First-principles data

crystal  case  method  remark  net Nb growth per cycle (400 °C) [atoms/nm²]  net Si growth per cycle (400 °C) [atoms/nm²]
thermal ALD of NbSi2 on Si-terminated NbSi2(10-12) from NbF5, then Si3H8  doses: 10 Pa for 2 s then 100 Pa for 10 s, with 5 s purges  a mean-field microkinetic model on RPBE//rev-vdW-DF2 (worse than guessing on published processes)  this model missed its lab check; saturation is unsure, as dense layers rebuild the surface; no growth of NbSi2; that may be false, as this functional puts deposition too far uphill  0.00  0.00